| formula | functional | In-Si distance (centre to ligand) [Å] | In-Cl distance (centre to ligand) [Å] | intrinsic atomic orbital charge on the central In [e] | Bader charge on the central In [e] |
|---|---|---|---|---|---|
| gaseous In(SiCl3)Cl2 | PBE0-D3(BJ) | 2.562 | 2.316 | 0.75 | 1.24 |